K2Sn3O7 (space group Pnma) by r2SCAN -> enthalpy of formation -1.89 eV atom⁻¹
calcium palladium fluoride (CaPdF6) (space group R-3, no. 148) by HSE06 -> calculated minimum direct band gap 4.51 eV
intermetallic LaPtAl4 (space group Cmcm, no. 63) by r2SCAN -> calculated E_gap 0.00 eV
iridium germanide (Ir4Ge5) (space group P-4c2, no. 116) by r2SCAN+rVV10 -> net magnetic moment μ 0.00 Bohr magnetons per atom
hafnium ruthenium telluride (Hf8RuTe6) (space group Pmmn, no. 59) by r2SCAN -> density ρ 10.04 g cm⁻³, decomposition energy (negative if stable) 32 meV/atom, E_coh 5.47 eV atom⁻¹, DOS at E_F 0.45 per eV per atom
intermetallic Zr5Sn3 (space group P6_3/mcm, no. 193) by r2SCAN+rVV10 -> G-modulus 61 GPa, tensile modulus 155 GPa
In2TeSe2 (space group Cc, no. 9) by DD-r2SCANH with spin-orbit coupling -> excess of the smallest direct bandgap over the fundamental bandgap at the DD-r2SCANH level 0.00 eV
intermetallic ScCoAl5 (space group P4/mmm, no. 123) by r2SCAN -> G-modulus 81 GPa, tensile modulus 196 GPa